First-principles data

- NiCu$_2$O$_4$ (I4$_1$/a): r2SCAN+U stiffness coefficient c$_{16}$ 21.5 GPa